DFT results

DFT-LDA gives cubic CuAg3Br4 (P-43m) a formation energy referenced to the F-43m phases of CuBr and AgBr of 2.699 meV/atom.
r2SCANh predicts that cubic Cu3AgBr4 (P-43m) (remark: doubtful: it includes the strain energy of another functional's geometry) has a formation energy referenced to the F-43m phases of CuBr and AgBr of 10.55 meV/atom.